Sr₄Pd₃Hg intermetallic (space group Pmm2) was studied in r²SCAN, where its density equals 6.27 g/cm3, its ΔE vs. competing phases equals 5 meV/atom and its density of states at the Fermi level equals 0.50 per eV per atom. LaY₃Se₄ (lanthanum yttrium selenide) (space group R3̄m) was studied in r2SCAN+rVV10, where its density equals 6.06 g/cm3, its ΔE vs. competing phases equals 0 meV/atom, its cohesive energy Ec equals 5.60 eV atom⁻¹ and its density of states at the Fermi level equals 0.49 per eV per atom.